First-principles data

MgO (space group Fm-3m), Ga on Mg's site next to N on O's site, charge -1, spin 1/2, about C4v symmetry, nucleus: Mg with 6 O at 2.02 to 2.11 Å, 4.24 Å from the atom with the most spin, mean of 4 alike | DD-PBE0 on HSE06 geometries (remark: this charge is never the stable one; the isotropic part lacks core polarization) | A_iso(²⁵Mg): -5.88 MHz | b(²⁵Mg) = (A∥ − a)/2: -0.28 MHz
a-In-Zn-O (cation ratio In:Zn = 1:3), O atom (bonded to 1 In and 3 Zn; 2.56 Å from the defect) at an O vacancy holding one H (charge -1; as H on metal; the missing O was bonded to 1 In and 3 Zn; nearest metals In at 1.7 Å, Zn at 1.9 Å, Zn at 2.0 Å, Zn at 2.2 Å and Zn at 3.1 Å) | LAK on r²SCAN geometries (remark: such values missed their lab check; a learned potential made the glass; it may ionize in a larger cell; metals trap two of the electrons, and in HSE06 such forms are almost never as stable as charge +1) | oxygen-17 quadrupolar coupling C_Q: -1.50 MHz
amorphous phase of In-Ga-Zn-O with 1:1:4 cation stoichiometry, mean spectrum of 48 random O atoms, no defects, spectrum broadened by 1 eV and calibrated in energy to the experimental ZnO peak | LAK with a full core hole on r²SCAN geometries (remark: not checked against measurements; a learned potential made the glass) | O K-edge XANES peak cross-section (only peak): 0.93 Mb
zinc-blende GaP (space group F-43m), interstitial Mn, in the growth that favours it most, with chemical potentials relative to the elements of -0.48 eV for Mn | r²SCAN with HSE06 band edges (remark: a lower state may be missing; the defect may not keep this charge in a larger cell; not checked against measurements) | defect formation energy ΔH_D,q (q = -2, E_F = E_V): 8.35 eV
chlorinated α-Al2O3(0001) surface with 5.1 nm⁻² terminal Cl and 5.1 nm⁻² bridging OH, O atom (in C9H21O3Ti; bonded to C and Ti, and to Al of the surface; one of 2 alike) of the adsorbed product of the step O-H* + Ti(OiPr)4 → O-Ti(OiPr)3* + iPrOH, adsorbed at an areal density of 0.73/nm² | r²SCAN+rVV10 (remark: the product may have lower forms) | oxygen–carbon bond length: 1.47 Å | oxygen–titanium bond length: 1.95 Å | oxygen–aluminum bond distance to the surface: 1.92 Å | z − z(top heavy atom of the adsorbate-free surface): -0.6 Å
diamond (carbon), Mg–vacancy pair (Mg_C–V_C), total magnetization (μB): 0 for q = 0, 1 for q = -1, metastable minimum for q = -1 | HISS (remark: may be a broken-symmetry spin state; this method missed its lab check) | (0/-1) thermodynamic transition level above the valence band edge: 2.74 eV | (0/-1) thermodynamic transition level below the conduction band edge: 3.28 eV
aluminum nitride, Ga–vacancy defect pair (Ga_Al–V_N), spin-polarized, total moment 0 μB at charge state +1 and 1 μB at charge state 0 | HSE06 (remark: such energies were too low in their lab check) | vertical emission energy for recombination of a conduction band electron with the defect in charge state +1: 0.67 eV | Franck-Condon photoionization energy for electron release from charge 0: 2.39 eV | vertical emission energy for radiative capture of a hole by the defect in charge state 0: 3.20 eV | vertical optical ionization energy, hole to the valence band, initial charge state +1: 4.92 eV
a-In-Ga-O (cation ratio In:Ga = 3:1), In atom (with a share of the trapped electrons; neighbours O at 2.08, 2.12, 2.17, 2.26 and 2.28 Å; nearest metal In at 2.71 Å; 2.68 Å from the defect) at interstitial H (charge -1; as a hydroxyl; nearest metals In at 2.4 Å, Ga at 2.6 Å, In at 2.6 Å, In at 2.7 Å and In at 2.8 Å) | LAK on r²SCAN geometries (remark: such values missed their lab check, which had only other elements; a learned potential made the glass; it may ionize in a larger cell; metals trap two of the electrons, and in HSE06 such forms are almost never as stable as charge +1) | ¹¹⁵In quadrupolar coupling constant C_Q: -209 MHz | asymmetry parameter η of the electric field gradient tensor: 0.28
monoclinic HfO2 (space group P21/c), Si on Hf's site next to Ta on Hf's site, in its lowest form at each charge | r²SCAN (remark: not checked against measurements) | minimum principal component of the elastic dipole tensor, charge state -1, Fermi level at the valence band maximum (positive for expansion): -6.0 eV | middle eigenvalue of the elastic dipole tensor, charge state -1, E_F at the valence band maximum (positive for lattice expansion): 6.5 eV | largest eigenvalue of the defect force-dipole tensor at charge -1, with the Fermi level at the valence band edge (positive when the defect expands the lattice): 9.8 eV
silicon, Te–O defect pair (Te_Si–O_i), spin-polarized, total moment 0 μB at charge state +2 and 1 μB at charge state +1 | r²SCAN (remark: this method missed its lab check) | (+2/+1) thermodynamic transition level above the valence band edge: 0.43 eV | (+2/+1) thermodynamic transition level below the conduction band edge: 0.34 eV
amorphous phase of In-Ga-Zn-O with 10:1:1 cation stoichiometry, O atom (bonded to 3 In; 3.26 Å from the defect) at interstitial H (charge -1; as a hydroxyl; nearest metals Zn at 2.5 Å, In at 2.6 Å, In at 2.8 Å, In at 2.9 Å and In at 3.3 Å) | LAK on r²SCAN geometries (remark: such values missed their lab check; a learned potential made the glass; it may ionize in a larger cell; metals trap two of the electrons, and in HSE06 such forms are almost never as stable as charge +1) | oxygen-17 quadrupolar coupling C_Q: 4.11 MHz
tetragonal lead titanate, Se incorporated on the O sublattice, substitution at the 1b Wyckoff site, 1-fold coordinated by titanium, mean distance 1.76 Å, chemical potentials set to those of the pure elements | rev-vdW-DF2 with HSE06 band edges (remark: not checked against measurements) | defect formation energy E^f for a mid-gap Fermi level: 4.02 eV | thermodynamically stable charge state at E_F = E_VBM + E_g/2: 0.00 e
CH3CH(CH3)OH* → CH3CH(CH3)O* + H* on Ru(0001) with 1.9 chd per nm², 1.59 nm² cell, chd: 1,3-cyclohexadiene | harmonic transition-state theory on r²SCAN+rVV10//rev-vdW-DF2 (remark: the same calculation in rev-vdW-DF2 missed its lab check on clean surfaces' barriers; any barrier to entering the layer is left out; may be too fast, as any rise to the separated fragments isn't counted) | log10 of the reactive uptake coefficient at 300 °C, excluding site blocking by the layer: 0.0
CHOH* dissociation to CH* + OH* on Ni2Al3(10-11)-Al | RPBE//rev-vdW-DF2 | E_a from the adsorbed reactant: 0.30 eV
Nb-N scission by H3PO4 at an oxidized Nb nitride surface (aqueous, cluster model NbO(OH)2-NHNbO(OH)2), 1 M etchant, 3 more waters treated explicitly, bond from the metal to the incoming group forms first | ωB97M-V/C-PCM//B3LYP-D4 (remark: this method missed its lab check; includes the metal's uptake of water; the metal may hold too few waters; forms with a further bridge, which can be much lower, were left out) | Gibbs energy change ΔG for forming the prereaction complex from the separated reactants at 25 °C: -77.4 kJ mol⁻¹ | G_rel of the 1st TS (forming Nb–O bond, 25 °C, zero at separated reactants): -70.4 kJ mol⁻¹ | free energy of intermediate 1 (bond not yet cleaved, new ligand other than water bound to the metal) at 25 °C with respect to the separated reactants: -86.3 kJ mol⁻¹ | ΔG(separated reactants → TS2) at 25 °C (H transfer): -58.6 kJ mol⁻¹ | Gibbs energy of the 2nd intermediate with respect to the infinitely separated reactants at 25 °C (bond retained, new group other than water coordinated to the metal): -128.6 kJ mol⁻¹ | ΔG(TS3, Nb–N cleavage) vs. separated reactants at 25 °C: -99.3 kJ mol⁻¹
the gas-phase silylation GeCl4 + Si2Cl6 → GeCl3SiCl3 + SiCl4 | ωB97X-D3(BJ) | reaction entropy ΔS_r (298 K, 1 bar): 4.8 J/(mol K) | zero-point energy correction to the reaction enthalpy: 0.3 kJ mol⁻¹
short-circuited Mo(110)/Pca2_1-Hf0.5Zr0.5O2(001)/Mo(110) heterostructure, 8 cation planes thick, ordered alloy, bcc Mo strained to fit the film, abrupt single-domain model, polarization counted from cubic fluorite, with Zr in place of all the outermost cations at its top interface, at the top electrode | TASK on r²SCAN+rVV10 geometries (remark: the same calculation in r2SCAN+rVV10 missed its lab check; includes any change in the interface's bonding) | Φ_n(P away from electrode) − Φ_n(P toward electrode): -0.41 eV
gas-phase dissociative electron attachment e⁻ + PMe2(NiPr2) → PMe(NiPr2)⁻ + CH3 | ωB97M-V//ωB97X-D3(BJ) (remark: not checked against measurements) | thermochemical threshold E_th(0 K): 2.43 eV
gas-phase abstraction NbH3Cp2 + CH3 → NbH2Cp2 + CH4 | ωB97X-D3(BJ) | length of the new carbon–hydrogen bond in the second reaction product: 1.10 Å | Mayer bond order (MBO) of the newly formed C–H bond in the second product: 1.00 | Hirshfeld charge at the C center of the second product: -0.17 e
adsorbed titanium cluster of 2 atoms on clean RuO2(110), lowest-energy structure found, surface reactions included | RPBE (remark: the same calculation in r2SCAN+rVV10 missed its lab check; it reacts with the surface, and a lower structure may well be missing; the slab's magnetism may be an artefact) | E_b/n relative to isolated adatoms (positive = attractive): 0.30 eV
Mo_Si at the coincidence-site interface between C54 TiSi2(001) and 3C-SiC(111) terminated by Si, one solute atom per 0.59 nm², matched at 3:7 surface cells, rotated by 10.7°, SiC strained by 1.6% and 1%, with a the shortest axis and c the longest | r²SCAN (remark: not checked against measurements; an idealized interface, with no sites tried inside the SiC) | solute segregation energy to the energetically preferred site from a substitutional site in bulk TiSi2 (negative if bound): -2.80 eV
hafnium silicate model compound SiF3-OHf(OH)3 undergoing neutral Si–O hydrolysis in aqueous medium, model with 3 extra explicit waters, reacting associatively in pure water | ωB97M-V/C-PCM//B3LYP-D4 (remark: this method missed its lab check; includes the metal's uptake of water; the metal may hold too few waters; forms with a further bridge, which can be much lower, were left out) | G(INT3, adduct) − G(separated reactants) at 25 °C: -55.9 kJ mol⁻¹ | ΔG of adduct intermediate IM4 with respect to the separate reactants at 25 °C: -38.8 kJ mol⁻¹ | free energy of TS5 (Si-O bond breaking) at 25 °C with respect to the separated reactants: -23.6 kJ mol⁻¹ | Gibbs free energy change from the separated reactants to the product complex at 25 °C: -59.3 kJ mol⁻¹
tetragonal PbZr0.5Ti0.5O3(001) thin film (space group P4mm) with palladium (001) top and bottom electrodes shorted together, 16 cation planes thick, ending in (Zr,Ti)O2 below and PbO above, ordered alloy, fcc Pd strained to fit the film, single domain | PBEsol on r²SCAN+rVV10 geometries (remark: not checked against measurements; an interface reacted) | energy per unit area for upward polarization relative to downward: -1.02 J/m2
β-Ga2O3 (space group C2/m), Li on Ga's site next to Ti on Ga's site, charge +1, spin 1, on the Ga site with 4 O at a mean 1.84 Å and the Ga site with 6 O at a mean 2.00 Å, about C1 symmetry, nucleus: O with 3 Ga at 1.85 to 2.01 Å, 2.48 Å from the atom with the most spin | HSE06 | ¹⁷O A-tensor eigenvalue of smallest magnitude: -5.68 MHz | ¹⁷O A-tensor eigenvalue of intermediate magnitude: -5.80 MHz | oxygen-17 hyperfine interaction tensor eigenvalue farthest from zero: -42.5 MHz | A_iso^core(¹⁷O): 10.3 MHz